Compound  Symmetry  Case  Theory  Remark  Result
α-Ga2O3  R-3c  interstitial Al  HSE06 + a hydrogenic model with r2SCAN's band mass  a lower state may be missing; the host's gap may be too narrow; this method missed its lab check  (+2/+3) triple donor level above the valence band 4.48 eV; (+2/+3) triple donor level below the conduction band 0.16 eV; (+1/+2) double donor level above the valence band 4.57 eV; (+1/+2) double donor level below the conduction band 0.07 eV; (0/+1) donor level above the valence band 4.62 eV; (0/+1) donor level below the conduction band 0.02 eV
In_Si in free-standing monolayer MoSi₂N₄  -  -  dielectric-dependent range-separated hybrid r2SCAN  a carrier spreads over the cell; such values missed their lab check  (-1/0) acceptor level above the valence band 0.79 eV; (-1/0) acceptor level below the conduction band 2.06 eV; ε(0/-1) − E_vac -5.24 eV
4H-SiC  P63mc  interstitial Rh, in its lowest form at each charge  r²SCAN  not checked against measurements  (-1/0) acceptor level above the valence band 1.34 eV; dε(0/-1)/dP, referenced to the VBM -7 meV/GPa; shift per unit pressure of the (0/-1) trap depth measured from the conduction band edge, EC − ET 9 meV/GPa
monoclinic hafnium oxide  No. 14  Te substituting for O, on O bonded to 4 Hf at 2.20 Å on average, magnetization 0 μB per cell at charge +4 and 1 μB per cell at charge +3  DD-r2SCAN  it has rearranged away from the named sites; one charge is never the lowest (negative U); an unsure charge correction  (+3/+4) transition level above the valence band 3.31 eV; (+3/+4) transition level below the conduction band 3.27 eV
substitutional Nb on the Mo site next to Te vacancy in freestanding 2H-MoTe₂ monolayer  -  -  HSE  the defect holds the carrier little better than the perfect sheet does; such values missed their lab check  (-2/-1) double acceptor level above the valence band 1.78 eV; (-2/-1) double acceptor level below the conduction band -0.21 eV; ε(-1/-2) − E_vac -3.44 eV
θ-alumina  No. 12  aluminum–oxygen divacancy, charge-state-specific ground-state geometry  DD-r2SCAN  not checked against measurements  (-1/0) acceptor level above the valence band 2.94 eV; dε(0/-1)/dP, referenced to the VBM 5 meV/GPa; shift per unit pressure of the (0/-1) trap depth measured from the conduction band edge, EC − ET 41 meV/GPa
nitrogen substituting for sulfur in a free-standing 2H Janus WSSe single layer  -  -  HSE  such values missed their lab check  (0/+1) donor level above the valence band -0.05 eV; (0/+1) donor level below the conduction band 2.29 eV; ε(+1/0) − E_vac -5.87 eV; (-1/0) acceptor level above the valence band 1.00 eV; (-1/0) acceptor level below the conduction band 1.23 eV; ε(0/-1) − E_vac -4.81 eV
boron carbide  No. 8  Si at an interstitial site  HSE  a lower state may be missing; the host's gap may be too narrow; this method missed its lab check  (+2/+4) transition level above the valence band 0.73 eV; (+2/+4) transition level below the conduction band 3.07 eV
N on O's site in amorphous In-Zn oxide (In:Zn = 1:5)  -  at an O site originally bonded to Zn at 1.94 Å, Zn at 1.96 Å, Zn at 1.96 Å, Zn at 2.03 Å  r²SCAN  a learned potential made the glass; not checked against measurements, and a related check on crystals missed; one site in one model  (-1/+1) transition level above the valence band 0.46 eV
gallium nitride  -  P substituting for Ga  HSE06 + a hydrogenic model with r2SCAN's band mass  the host's gap may be too narrow  (+1/+2) double donor level above the valence band 3.10 eV; (+1/+2) double donor level below the conduction band 0.11 eV; (0/+1) donor level above the valence band 3.19 eV; (0/+1) donor level below the conduction band 0.03 eV
in-plane S divacancy in free-standing puckered monolayer SnS  -  -  dielectric-dependent range-separated hybrid r2SCAN  one charge is never the lowest in HSE06 (negative U); an unsure charge correction; such values missed their lab check  (+1/+2) double donor level above the valence band 1.25 eV; (+1/+2) double donor level below the conduction band 1.83 eV; ε(+2/+1) − E_vac -4.42 eV
α-silicon nitride  -  Y substituting for Si, 6c site, 4-fold coordinated by nitrogen, average site–N distance 1.74 Å  G0W0 from r2SCAN + r2SCAN relaxation energies  less sure for a partly filled d or f shell; the host's gap may be too narrow; not converged with the cell's size; not checked against measurements  (-1/0) acceptor level above the valence band 1.56 eV